First-principles data

r2SCAN+rVV10//rev-vdW-DF2 run on layer of adsorbed O atoms on Si/Ti-terminated C54 TiSi2(131) (lattice parameters a < b < c), slab area 1.11 × 10⁻¹⁴ cm² per cell (remark: not checked against measurements) finished: average formation energy per adsorbate with respect to O2 gas, 0.9 adsorbates/nm² = -4.47 eV, average formation energy per adsorbate with respect to O2 gas, 2.7 adsorbates/nm² = -4.41 eV, average formation energy per adsorbate with respect to O2 gas, 5.4 adsorbates/nm² = -4.22 eV
optB88-vdW//rev-vdW-DF2 run on an adlayer of CH on Al/Co-terminated CoAl(110), 0.91 nm² cell (remark: not checked against measurements; the program warned about an electronic state) finished: mean reaction energy per adsorbate for forming the adlayer from CH4(g) and H2(g), at 6.6 nm⁻² = 1.07 eV, mean reaction energy per adsorbate for forming the adlayer from CH4(g) and H2(g), at 8.8 nm⁻² = 1.25 eV, mean reaction energy per adsorbate for forming the adlayer from CH4(g) and H2(g), at 11.0 nm⁻² = 1.56 eV
optB88-vdW//rev-vdW-DF2 run on CH* on Al/Sc-terminated Al3Sc(111), slab area 1.16 × 10⁻¹⁴ cm² per cell (remark: not checked against measurements; lies above a mixture of thinner and denser layers in rev-vdW-DF2) finished: mean reaction energy per adsorbate for forming the adlayer from CH4(g) and H2(g), at 5.2 nm⁻² = 1.11 eV
r2SCAN+rVV10//rev-vdW-DF2 run on an adlayer of NiCp on Al/Ni-terminated NiAl(110), 1.64 nm² cell (remark: not checked against measurements) finished: average formation energy per adsorbate with respect to solid Ni, CH4 gas and H2 gas, 0.6 adsorbates/nm² = 5.65 eV, average formation energy per adsorbate with respect to solid Ni, CH4 gas and H2 gas, 1.2 adsorbates/nm² = 5.67 eV, average formation energy per adsorbate with respect to solid Ni, CH4 gas and H2 gas, 1.8 adsorbates/nm² = 5.69 eV, average formation energy per adsorbate with respect to solid Ni, CH4 gas and H2 gas, 2.4 adsorbates/nm² = 5.71 eV, average formation energy per adsorbate with respect to solid Ni, CH4 gas and H2 gas, 3.0 adsorbates/nm² = 5.83 eV, average formation energy per adsorbate with respect to solid Ni, CH4 gas and H2 gas, 3.7 adsorbates/nm² = 6.02 eV
r2SCAN+rVV10//rev-vdW-DF2 run on Si-covered NiSi(111) surface with Ni/Si termination (atomic Si adlayer), slab area 1.16 × 10⁻¹⁴ cm² per cell (remark: not checked against measurements; lies above a mixture of thinner and denser layers in rev-vdW-DF2) finished: mean reaction energy per adsorbate for forming the adlayer from SiH4(g) and H2(g), at 3.5 nm⁻² = -0.49 eV, mean reaction energy per adsorbate for forming the adlayer from SiH4(g) and H2(g), at 5.2 nm⁻² = -0.22 eV, mean reaction energy per adsorbate for forming the adlayer from SiH4(g) and H2(g), at 7.8 nm⁻² = -0.15 eV, mean reaction energy per adsorbate for forming the adlayer from SiH4(g) and H2(g), at 10.4 nm⁻² = -0.10 eV
RPBE//rev-vdW-DF2 run on Si-terminated TaSi2(10-12) with an adlayer of CN, slab area 1.53 × 10⁻¹⁴ cm² per cell (remark: not checked against measurements) finished: mean formation energy per adsorbate at 0.7 per nm², referenced to CH4(g), NH3(g) and H2(g) = 2.55 eV, mean formation energy per adsorbate at 2.6 per nm², referenced to CH4(g), NH3(g) and H2(g) = 2.57 eV, mean formation energy per adsorbate at 3.9 per nm², referenced to CH4(g), NH3(g) and H2(g) = 2.62 eV, mean formation energy per adsorbate at 6.5 per nm², referenced to CH4(g), NH3(g) and H2(g) = 2.78 eV
rev-vdW-DF2 run on NH2 on Al-terminated theta-CuAl2(001), slab area 1.46 × 10⁻¹⁴ cm² per cell (remark: not checked against measurements; the surface itself rearranges; at best metastable in rev-vdW-DF2; lies above a mixture of thinner and denser layers in rev-vdW-DF2; may be far too high, as forms that rebuild the surface were set aside) finished: mean reaction energy per adsorbate for forming the adlayer from NH3(g) and H2(g), at 12.3 nm⁻² = -0.74 eV, mean reaction energy per adsorbate for forming the adlayer from NH3(g) and H2(g), at 13.7 nm⁻² = -0.63 eV
r2SCAN+rVV10//rev-vdW-DF2 run on an adlayer of BH on Mo(321), 1.11 nm² cell finished: mean reaction energy per adsorbate for forming the adlayer from BH3(g) and H2(g), at 0.9 nm⁻² = -2.23 eV, mean reaction energy per adsorbate for forming the adlayer from BH3(g) and H2(g), at 2.7 nm⁻² = -2.22 eV, mean reaction energy per adsorbate for forming the adlayer from BH3(g) and H2(g), at 5.4 nm⁻² = -2.20 eV, mean reaction energy per adsorbate for forming the adlayer from BH3(g) and H2(g), at 8.1 nm⁻² = -2.09 eV, mean reaction energy per adsorbate for forming the adlayer from BH3(g) and H2(g), at 10.8 nm⁻² = -2.06 eV, mean reaction energy per adsorbate for forming the adlayer from BH3(g) and H2(g), at 13.5 nm⁻² = -2.01 eV
rev-vdW-DF2 run on an adlayer of atomic O on Pt(111), 1.29 nm² cell (remark: lies above a mixture of thinner and denser layers in rev-vdW-DF2) finished: average formation energy per adsorbate with respect to O2 gas, 12.4 adsorbates/nm² = -0.54 eV, average formation energy per adsorbate with respect to O2 gas, 13.2 adsorbates/nm² = -0.46 eV
optB88-vdW//rev-vdW-DF2 run on adsorbed OH layer on Si-terminated h-MoSi2(10-11), slab area 1.07 × 10⁻¹⁴ cm² per cell (remark: not checked against measurements; lies above a mixture of thinner and denser layers in rev-vdW-DF2) finished: mean reaction energy per adsorbate for forming the adlayer from H2O(g) and H2(g), at 5.6 nm⁻² = -1.11 eV
optB88-vdW//rev-vdW-DF2 run on Si-terminated IrSi(011) bearing a NH adlayer (axes b < a < c), slab area 1.57 × 10⁻¹⁴ cm² per cell (remark: not checked against measurements; the surface itself rearranges) finished: mean reaction energy per adsorbate for forming the adlayer from NH3(g) and H2(g), at 10.2 nm⁻² = 0.21 eV
rev-vdW-DF2 run on cyclopentadienyl (Cp) adlayer on Ir(111), slab area 1.03 × 10⁻¹⁴ cm² per cell (remark: not checked against measurements) finished: mean reaction energy per adsorbate for forming the adlayer from CH4(g) and H2(g), at 1.0 nm⁻² = 3.68 eV, mean reaction energy per adsorbate for forming the adlayer from CH4(g) and H2(g), at 1.9 nm⁻² = 3.83 eV, mean reaction energy per adsorbate for forming the adlayer from CH4(g) and H2(g), at 2.9 nm⁻² = 4.01 eV, mean reaction energy per adsorbate for forming the adlayer from CH4(g) and H2(g), at 3.9 nm⁻² = 4.41 eV
r2SCAN+rVV10//rev-vdW-DF2 run on NH2* on Co/Si-terminated CoSi(100), slab area 1.17 × 10⁻¹⁴ cm² per cell (remark: not checked against measurements; the slab's lower magnetic state isn't used) finished: mean reaction energy per adsorbate for forming the adlayer from NH3(g) and H2(g), at 6.8 nm⁻² = -0.66 eV
optB88-vdW//rev-vdW-DF2 run on an adlayer of CN on Si-terminated CoSi2(111), 1.12 nm² cell (remark: not checked against measurements; the surface itself rearranges; at best metastable in rev-vdW-DF2; lies above a mixture of thinner and denser layers in rev-vdW-DF2) finished: mean formation energy per adsorbate at 12.6 per nm², referenced to CH4(g), NH3(g) and H2(g) = 3.05 eV
r2SCAN+rVV10//rev-vdW-DF2 run on N-adsorbed RhSi(011) (MnP-type, Si-terminated, axes b < a < c), slab area 1.58 × 10⁻¹⁴ cm² per cell (remark: not checked against measurements; the surface itself rearranges; lies above a mixture of thinner and denser layers in rev-vdW-DF2; may be too high, as it was run without spin) finished: average formation energy per adsorbate with respect to N2 gas, 2.5 adsorbates/nm² = 0.57 eV, average formation energy per adsorbate with respect to N2 gas, 5.1 adsorbates/nm² = 0.51 eV
r2SCAN+rVV10//rev-vdW-DF2 run on adsorbed BH on the (110) surface of tungsten, slab area 1.14 × 10⁻¹⁴ cm² per cell finished: mean reaction energy per adsorbate for forming the adlayer from BH3(g) and H2(g), at 20.2 nm⁻² = -1.78 eV, mean reaction energy per adsorbate for forming the adlayer from BH3(g) and H2(g), at 23.7 nm⁻² = -1.54 eV
r2SCAN+rVV10//rev-vdW-DF2 run on Si-terminated NiSi2(111) with an adlayer of CH3C, slab area 1.15 × 10⁻¹⁴ cm² per cell (remark: not checked against measurements; lies above a mixture of thinner and denser layers in rev-vdW-DF2) finished: mean reaction energy per adsorbate for forming the adlayer from CH4(g) and H2(g), at 1.7 nm⁻² = 2.80 eV, mean reaction energy per adsorbate for forming the adlayer from CH4(g) and H2(g), at 2.6 nm⁻² = 2.71 eV
rev-vdW-DF2 run on adsorbed NH2 on the (211) surface of rhodium, slab area 1.07 × 10⁻¹⁴ cm² per cell (remark: the surface itself rearranges; at best metastable in rev-vdW-DF2) finished: mean reaction energy per adsorbate for forming the adlayer from NH3(g) and H2(g), at 17.8 nm⁻² = 0.48 eV
RPBE//rev-vdW-DF2 run on adlayer of HfCp on Hf/N-terminated HfN(100), slab area 1.03 × 10⁻¹⁴ cm² per cell (remark: not checked against measurements; the program warned about an electronic state) finished: average formation energy per adsorbate with respect to solid Hf, CH4 gas and H2 gas, 4.9 adsorbates/nm² = 6.53 eV
rev-vdW-DF2 run on Al-terminated Al3Ti(110) with an adlayer of OH, slab area 1.4 × 10⁻¹⁴ cm² per cell (remark: not checked against measurements) finished: mean reaction energy per adsorbate for forming the adlayer from H2O(g) and H2(g), at 0.7 nm⁻² = -1.28 eV
rev-vdW-DF2 run on adlayer of Me-amd on Ni-terminated δ-Ni2Si(100) (axes b < a < c), 1.57 nm² cell, Me-amd: N,N'-dimethylacetamidinate (remark: not checked against measurements) finished: mean formation energy per adsorbate at 0.6 per nm², referenced to CH4(g), NH3(g) and H2(g) = 2.86 eV, mean formation energy per adsorbate at 1.3 per nm², referenced to CH4(g), NH3(g) and H2(g) = 2.85 eV, mean formation energy per adsorbate at 1.9 per nm², referenced to CH4(g), NH3(g) and H2(g) = 2.86 eV, mean formation energy per adsorbate at 2.5 per nm², referenced to CH4(g), NH3(g) and H2(g) = 2.86 eV, mean formation energy per adsorbate at 3.2 per nm², referenced to CH4(g), NH3(g) and H2(g) = 2.96 eV, mean formation energy per adsorbate at 3.8 per nm², referenced to CH4(g), NH3(g) and H2(g) = 3.07 eV
r2SCAN+rVV10//rev-vdW-DF2 run on an adlayer of Cp on Co(0001), 0.85 nm² cell (remark: not checked against measurements) finished: mean reaction energy per adsorbate for forming the adlayer from CH4(g) and H2(g), at 1.2 nm⁻² = 4.96 eV, mean reaction energy per adsorbate for forming the adlayer from CH4(g) and H2(g), at 2.4 nm⁻² = 5.22 eV
RPBE//rev-vdW-DF2 run on N(CH3)2* on N/Ti-terminated TiN(100), slab area 1.07 × 10⁻¹⁴ cm² per cell (remark: not checked against measurements) finished: mean formation energy per adsorbate at 0.9 per nm², referenced to CH4(g), NH3(g) and H2(g) = 2.24 eV, mean formation energy per adsorbate at 1.9 per nm², referenced to CH4(g), NH3(g) and H2(g) = 2.26 eV, mean formation energy per adsorbate at 2.8 per nm², referenced to CH4(g), NH3(g) and H2(g) = 2.29 eV, mean formation energy per adsorbate at 3.7 per nm², referenced to CH4(g), NH3(g) and H2(g) = 2.31 eV, mean formation energy per adsorbate at 4.7 per nm², referenced to CH4(g), NH3(g) and H2(g) = 2.54 eV, mean formation energy per adsorbate at 5.6 per nm², referenced to CH4(g), NH3(g) and H2(g) = 2.89 eV
r2SCAN+rVV10//rev-vdW-DF2 run on adsorbed CHC on the (10-15) surface of ruthenium, slab area 1.35 × 10⁻¹⁴ cm² per cell (remark: at best metastable in rev-vdW-DF2; a forced packing, past saturation) finished: mean reaction energy per adsorbate for forming the adlayer from CH4(g) and H2(g), at 11.8 nm⁻² = 2.98 eV
r2SCAN+rVV10//rev-vdW-DF2 run on layer of N atoms adsorbed on Sc/Si-terminated ScSi(010) (lattice constants c < a < b), slab area 1.16 × 10⁻¹⁴ cm² per cell (remark: not checked against measurements; the surface itself rearranges; the thin slab's top layer has slid) finished: average formation energy per adsorbate with respect to N2 gas, 13.8 adsorbates/nm² = -1.60 eV
r2SCAN+rVV10//rev-vdW-DF2 run on adsorbed NH2 on the (111) surface of copper, slab area 0.9 × 10⁻¹⁴ cm² per cell finished: mean reaction energy per adsorbate for forming the adlayer from NH3(g) and H2(g), at 1.1 nm⁻² = -0.10 eV, mean reaction energy per adsorbate for forming the adlayer from NH3(g) and H2(g), at 4.4 nm⁻² = -0.12 eV, mean reaction energy per adsorbate for forming the adlayer from NH3(g) and H2(g), at 6.7 nm⁻² = -0.09 eV, mean reaction energy per adsorbate for forming the adlayer from NH3(g) and H2(g), at 8.9 nm⁻² = -0.12 eV, mean reaction energy per adsorbate for forming the adlayer from NH3(g) and H2(g), at 11.1 nm⁻² = 0.21 eV, mean reaction energy per adsorbate for forming the adlayer from NH3(g) and H2(g), at 13.3 nm⁻² = 0.40 eV
optB88-vdW//rev-vdW-DF2 run on atomic W adlayer on Si-terminated tetragonal WSi2(112), slab area 1.24 × 10⁻¹⁴ cm² per cell (remark: not checked against measurements; the surface itself rearranges; lies above a mixture of thinner and denser layers in rev-vdW-DF2; may be far too high, as forms that rebuild the surface were set aside) finished: average formation energy per adsorbed species at 9.6 per square nanometre, referred to solid tungsten = 0.95 eV
r2SCAN+rVV10//rev-vdW-DF2 run on atomic Nb adlayer on Si-terminated NbSi2(10-12), slab area 1.53 × 10⁻¹⁴ cm² per cell (remark: not checked against measurements; the surface itself rearranges; may be far too high, as forms that rebuild the surface were set aside) finished: average formation energy per adsorbed species at 6.5 per square nanometre, referred to solid niobium = 0.11 eV, average formation energy per adsorbed species at 7.8 per square nanometre, referred to solid niobium = 0.12 eV
optB88-vdW//rev-vdW-DF2 run on CH3O adlayer on the Si-terminated ZrSi2(021) surface (c < a < b), slab area 0.92 × 10⁻¹⁴ cm² per cell (remark: not checked against measurements; the surface itself rearranges) finished: mean formation energy per adsorbate at 6.6 per nm², referenced to CH4(g), H2O(g) and H2(g) = -0.26 eV, mean formation energy per adsorbate at 7.6 per nm², referenced to CH4(g), H2O(g) and H2(g) = -0.20 eV, mean formation energy per adsorbate at 8.7 per nm², referenced to CH4(g), H2O(g) and H2(g) = -0.13 eV, mean formation energy per adsorbate at 9.8 per nm², referenced to CH4(g), H2O(g) and H2(g) = -0.05 eV, mean formation energy per adsorbate at 10.9 per nm², referenced to CH4(g), H2O(g) and H2(g) = 0.11 eV
rev-vdW-DF2 run on adlayer of RuCp on Al-terminated RuAl(100), slab area 1.07 × 10⁻¹⁴ cm² per cell (remark: not checked against measurements) finished: average formation energy per adsorbate with respect to solid Ru, CH4 gas and H2 gas, 0.9 adsorbates/nm² = 4.78 eV, average formation energy per adsorbate with respect to solid Ru, CH4 gas and H2 gas, 1.9 adsorbates/nm² = 4.72 eV, average formation energy per adsorbate with respect to solid Ru, CH4 gas and H2 gas, 2.8 adsorbates/nm² = 4.71 eV, average formation energy per adsorbate with respect to solid Ru, CH4 gas and H2 gas, 3.7 adsorbates/nm² = 5.03 eV
optB88-vdW//rev-vdW-DF2 run on atomic I adlayer on Si-terminated Mo3Si(110), slab area 1.35 × 10⁻¹⁴ cm² per cell (remark: not checked against measurements; lies above a mixture of thinner and denser layers in rev-vdW-DF2) finished: average formation energy per adsorbate with respect to I2 gas, 2.2 adsorbates/nm² = -1.47 eV, average formation energy per adsorbate with respect to I2 gas, 3.0 adsorbates/nm² = -1.47 eV, average formation energy per adsorbate with respect to I2 gas, 3.7 adsorbates/nm² = -1.49 eV
RPBE//rev-vdW-DF2 run on an adlayer of Cp on Si-terminated HfSi(210) (axes b < c < a), 1.07 nm² cell (remark: not checked against measurements) finished: mean reaction energy per adsorbate for forming the adlayer from CH4(g) and H2(g), at 0.9 nm⁻² = 5.89 eV, mean reaction energy per adsorbate for forming the adlayer from CH4(g) and H2(g), at 1.9 nm⁻² = 6.01 eV, mean reaction energy per adsorbate for forming the adlayer from CH4(g) and H2(g), at 2.8 nm⁻² = 6.25 eV, mean reaction energy per adsorbate for forming the adlayer from CH4(g) and H2(g), at 3.7 nm⁻² = 6.51 eV